DFT results

harmonic transition-state theory on rev-vdW-DF2 predicts that the elementary step HCHO* → HCO* + H* on Rh(111) precovered with 1.9 cyclopentadienyl groups per nm² (1.57 nm² cell) (remark: this method missed its lab check on clean surfaces' barriers) has a lg(k_fwd/s⁻¹) at 200 °C of 13.0, a lg(k_fwd/s⁻¹) at 300 °C of 13.1, a lg(k_fwd/s⁻¹) at 400 °C of 13.1 and a log10(k_rev/s⁻¹) at 300 °C, per site at unit coverages of 7.1.
harmonic transition-state theory on RPBE//rev-vdW-DF2 gives the elementary step CH3OH* → CH3* + OH* over Ru(0001) in the presence of 5.9 preadsorbed C2H5 species per nm² (1.02 nm² cell) (remark: the program warned about an electronic state; a lower path, on which other bonds change too, may exist; the reactant is unbound in this method, so this means little) a lg(k_fwd/s⁻¹) at 200 °C of -16.7, a lg(k_fwd/s⁻¹) at 300 °C of -11.7 and a lg(k_fwd/s⁻¹) at 400 °C of -8.2.